[vdW-DF-cx] FeRb₃O₃ (#12), Ni-for-Fe substitution, 1 in 4 (remark: doubtful: it includes the strain energy of another functional's geometry): substitutional energy = 1.93 eV
[GGA-PBEsol] Sc₂C (#164), Re-for-Sc substitution, 1 in 18: substitutional energy = 0.94 eV
[HSE] ilmenite-type ZnGeO₃, Nb-for-Zn substitution, 1 in 8 (remark: doubtful: it includes the strain energy of another functional's geometry): substitutional energy = 1.14 eV
[r2SCAN+D3(BJ)-ATM] InSb (#156), Ir-for-In substitution, 1 in 18 (remark: doubtful: it includes the strain energy of another functional's geometry): substitutional energy = 1.83 eV
[GGA-PBEsol] Hf3Zr2N5 (I4/mmm), O substituting for N (next to 1 Hf and 5 Zr), 1 in 25: substitutional energy = -1.32 eV
[SevenNet-l3i5 (machine-learned potential)] 2H-YCuO2 (P63/mmc), Sb substituting for Cu, 1 in 8: substitutional energy = 1.29 eV
[r²SCAN] Ca3Cu2Al7 (C2/m), Ag substituting for Cu, 1 in 6: substitutional energy = 0.23 eV
[HSE] chalcopyrite MgGeAs₂, Mo-for-Ge substitution, 1 in 8 (remark: doubtful: it includes the strain energy of another functional's geometry): substitutional energy = 1.80 eV
[r2SCAN+rVV10] InAgMg₂Te₄ (#121), Ga-for-In substitution, 1 in 4 (remark: doubtful: it includes the strain energy of another functional's geometry): substitutional energy = 0.19 eV
[r²SCAN] CaNb2Ru3 (P4/mmm), Mn substituting for Ru (14-fold site), 1 in 12: substitutional energy = 0.80 eV
[HSE] NbS (#164), Sn-for-Nb substitution, 1 in 18 (remark: doubtful: it includes the strain energy of another functional's geometry): substitutional energy = 3.52 eV
[r2SCAN+D3(BJ)] In2SeS (P3m1), As substituting for Se (site 2 of 3), 1 in 9: substitutional energy = 1.93 eV
[GGA-PBEsol] Zn₃CdSe₃Te (#160), In-for-Cd substitution, 1 in 4: substitutional energy = 1.05 eV
[r2SCAN+rVV10] Bi₂O₂Te (#139), Mn-for-Bi substitution, 1 in 10 (remark: doubtful: it includes the strain energy of another functional's geometry): substitutional energy = -0.84 eV
[DFT-LDA] rocksalt ZrC (#225), Cd-for-Zr substitution, 1 in 16 (remark: doubtful: it includes the strain energy of another functional's geometry): substitutional energy = 7.12 eV
[GGA-PBEsol] Pt₂MoSi₃ (#26), Ag-for-Pt substitution (10-fold site), 1 in 8: substitutional energy = 2.04 eV
[r2SCAN+rVV10] wurtzite GaN (P63mc), Co substituting for Ga, 1 in 18 (remark: doubtful: the run may have ended in a false, metastable or unconverged electronic or spin state): substitutional energy = 2.92 eV
[HSE] GaNiRu₂Sc₄ (#166), Y-for-Sc substitution (next to 3 Ga, 1 Ni, 4 Ru and 6 Sc), 1 in 16 (remark: doubtful: it includes the strain energy of another functional's geometry): substitutional energy = 0.73 eV
[GGA-PBEsol] Sc2Ni (Fd-3m), Co substituting for Ni, 1 in 8: substitutional energy = 0.29 eV
[r2SCAN+rVV10] Mg₃Sr₄ (#65), Cu-for-Mg substitution, 1 in 12: substitutional energy = 0.97 eV
[r2SCAN+D3(BJ)] Mo₃TiS₄Se₄ (#156), Cl-for-S substitution (site 1 of 4), 1 in 16: substitutional energy = 0.99 eV
[r²SCAN] AlB2-type HfB₂ (#191), Fe-for-Hf substitution, 1 in 8 (remark: doubtful): substitutional energy = 3.97 eV
[HSE] MoZrSe₃Te (#156), Sb-for-Se substitution (site 2 of 3), 1 in 12 (remark: doubtful: it includes the strain energy of another functional's geometry): substitutional energy = 1.65 eV
[GGA-PBEsol] GaNa₅Ge₂ (#11), Cd-for-Ga substitution, 1 in 4: substitutional energy = 0.66 eV
[GGA-PBEsol] Al₂Ga₃InSb₆ (#3), B-for-Ga substitution (6-fold site), 1 in 12: substitutional energy = 2.46 eV
[GGA-PBEsol] RhCo8S8 (I4/mmm), Sn substituting for Co, 1 in 16: substitutional energy = 3.43 eV
[GGA-PBEsol] Ni₅Pd₃Ge₄ (#6), Pt-for-Pd substitution (site 1 of 3), 1 in 6: substitutional energy = 0.13 eV
[DFT-LDA] Hf2Ge (I4/mcm), Au substituting for Ge, 1 in 8 (remark: doubtful: it includes the strain energy of another functional's geometry): substitutional energy = 1.53 eV
[MACE-MPA-0 (machine-learned potential)] Ti8C5 (R-3m), Rh substituting for Ti (3-fold site), 1 in 16: substitutional energy = 0.85 eV
[r2SCAN+SOC] In4NAs3 (P21), Al substituting for In (site 2 of 4), 1 in 16 (remark: doubtful: it includes the strain energy of another functional's geometry): substitutional energy = -0.65 eV
[HSE] IrTiZr (#12), Y-for-Zr substitution, 1 in 12 (remark: doubtful: it includes the strain energy of another functional's geometry): substitutional energy = 0.56 eV
[r²SCAN] Sr₃GeO₅ (#140), B-for-Ge substitution, 1 in 4: substitutional energy = 0.10 eV